Au solute atom at the [1-10]-axis Σ3 symmetric tilt CSL boundary on the (112) plane of bcc Mo, solute swapped for a Mo atom 1.4 Å from the plane of the boundary, one per 0.73 nm² of boundary area by r²SCAN (remark: this method missed its lab check) => segregation energy from a substitutional site in bulk Mo (negative if bound) -0.54 eV